Calculated properties

According to GGA-PBEsol, a (110) film of Zr3RhN (about 9 Å thick (on the ordered crystal's own axes)) has a lattice constant a of 5.943 Å, a lattice constant b of 8.828 Å, a mean distance to the nearest neighbour of 2.275 Å and a height between the outermost atoms of 8.263 Å.

According to HSE06 hybrid DFT, an Y_Sc center (site 1 of 4) in ordered Sc0.875In0.125N in P4/mmm, no. 123 (7.14% Y) has a lattice constant a of 3.207 Å, a lattice constant c of 18.18 Å, a mean distance from the doped site to its 6 nearest neighbours of 2.316 Å and a change in volume per atom of 1.896 %.

According to r2SCAN meta-GGA, Ti6Ni2N in C2/m, no. 12 has a lattice constant a of 10.18 Å, a lattice constant b of 3.006 Å, a lattice constant c of 8.245 Å, a density of 5.513 g/cm³, a mean distance to the nearest neighbour of 2.234 Å and a β of the conventional cell of 90.94 °.

According to r2SCAN meta-GGA, a W_V center in calcium orthovanadate in C2/m, no. 12 (1 in 8) has a lattice constant a of 10.04 Å, a lattice constant b of 5.519 Å, a lattice constant c of 6.794 Å, a mean distance from the doped site to its 4 nearest neighbours of 1.776 Å and a change in volume per atom of 2.026 %.